tetragonal Ni$_{12}$Sn$_{3}$Bi [P4/mmm], Zn-on-Ni substitution (Zn$_\text{Ni}$) (site 3 of 5), 8.33% Zn doping | LDA (VWN) | electronic DOS in a window of about ±0.4 eV centered on the Fermi energy 0.692 states/eV per atom
Ga2AlSb3 [Cmc21], (100) surface, 13.0 Å film | hybrid DFT (HSE06) | surface energy σ 0.45 J/m²